Calculated properties

According to SevenNet-0 (machine-learned potential), Y₃Ru₄Sb in R3̄m (remark: without LO-TO splitting) has a maximum zone-center phonon frequency (no LO-TO splitting) of 171 1/cm.